When a free-standing 1.19 nm thick (111) film of Ag [Fm-3m] (5 atomic layers, with 6.9 H atoms/nm² adsorbed in an ordered layer on the top face, 300 K, current along [10-1]) is calculated with RPBE on rescaled r²SCAN geometries (remark: not checked against measurements), the ballistic conductance normalised to width is 8.68 G₀/nm, the conductance per unit cross-section in the ballistic limit is 0.554 ×10¹⁵ S/m², the area-normalized ballistic conductance relative to bulk is 0.639, the CRTA conductivity divided by the bulk value at identical τ is 0.462 and the G_bal/G_bal,clean along the same crystal direction is 0.622.